Simulation summary

## C2H2/C54-TiSi2(001) adsorption system with a bare substrate, non-dissociative adsorption, θ = 0.64 nm⁻²
rev-vdW-DF2 results
remark: the thin slab distorts; the surface is metastable, as it has a lower form
shortest interfacial C-Ti bond, adsorbate C to substrate Ti: 2.35 Å